Calculated properties

When LaZnSn (space group Ima2) (-1.6% uniaxial strain along [010]) is calculated with PBEsol, the longest distance from Zn to its first shell of neighbours is 2.657 Å. We ran PBE on monoclinic mercury zinc telluride Hg$_{2}$ZnTe$_{3}$ (space group C2) (+2% isotropic strain within the (001) plane) and found that its longest distance from Zn to its first shell of neighbours is 2.789 Å and its strain normal to the (001) plane is -1.226 %. When Mg2CdZnO4 (space group Pm) (-0.8% biaxial strain in the (001) plane) is calculated with PBEsol, the longest distance from Zn to its first shell of neighbours is 2.011 Å and the strain normal to the (001) plane is 0.881 %. We ran PBEsol on monoclinic cadmium zinc tungsten oxide CdZnW$_{2}$O$_{8}$ (space group P2) (under 10 GPa pressure) and found that its longest distance from Zn to its first shell of neighbours is 2.180 Å and its change in volume is -5.904 %. We ran PBE on monoclinic cadmium zinc oxide CdZn$_{3}$O$_{4}$ (space group Cm) (under 4 GPa pressure) and found that its longest distance from Zn to its first shell of neighbours is 2.036 Å and its change in volume is -3.182 %. When CdZnP2S6 (space group C2) (-1% biaxial strain in the (001) plane) is calculated with PBE+D3(BJ), the longest distance from Zn to its first shell of neighbours is 2.547 Å and the strain normal to the (001) plane is 0.388 %. When monoclinic magnesium zinc oxide MgZn$_{5}$O$_{6}$ (space group Cm) (uniaxial strain ε = -1% along [100]) is calculated with PBEsol, the longest distance from Zn to its first shell of neighbours is 1.988 Å and the mean transverse strain is 0.355 %. When monoclinic magnesium cadmium zinc oxide MgCd$_{2}$ZnO$_{4}$ (space group Cm) (under 10 GPa pressure) is calculated with PBEsol, the longest distance from Zn to its first shell of neighbours is 1.979 Å and the change in volume is -7.477 %. We ran PBEsol on orthorhombic magnesium zinc tin oxide MgZnSnO$_{4}$ (space group Imma) (under 6 GPa pressure) and found that its longest distance from Zn to its first shell of neighbours is 2.142 Å and its change in volume is -3.696 %. When monoclinic magnesium zinc oxide MgZnO$_{2}$ (space group Cm) (uniaxial strain ε = +2% along [100]) is calculated with PBE, the longest distance from Zn to its first shell of neighbours is 2.024 Å and the mean transverse strain is -0.642 %. We ran PBE on orthorhombic Pt-Zn compound Pt$_{3}$Zn$_{5}$ (space group Pmm2) (-0.75% isotropic strain within the (001) plane) and found that its longest distance from Zn to its first shell of neighbours is 2.841 Å and its strain normal to the (001) plane is 0.793 %. When monoclinic zinc cadmium bismuth oxide ZnCdBi$_{4}$O$_{12}$ (space group Pm) (+0.8% isotropic strain within the (100) plane) is calculated with PBE, the longest distance from Zn to its first shell of neighbours is 2.244 Å and the strain normal to the (100) plane is -0.654 %. When monoclinic zinc aluminum zirconium nitride ZnAl$_{2}$ZrN$_{4}$ (space group Pm) (under 3 GPa pressure) is calculated with PBEsol, the longest distance from Zn to its first shell of neighbours is 2.022 Å and the change in volume is -1.677 %. When Be3ZnO4 (space group Amm2) (+1.5% uniaxial strain along [010]) is calculated with PBE, the longest distance from Zn to its first shell of neighbours is 1.971 Å and the mean transverse strain is -0.315 %. When Cd2SnZnO4 (space group Pm) (+1.2% biaxial strain in the (001) plane) is calculated with r2SCAN+D3(BJ), the longest distance from Zn to its first shell of neighbours is 2.038 Å and the strain normal to the (001) plane is -1.715 %. When Mg3Zn5S8 (space group Pm) (+2% biaxial strain in the (100) plane) is calculated with r2SCAN, the longest distance from Zn to its first shell of neighbours is 2.391 Å and the strain normal to the (100) plane is -1.746 %.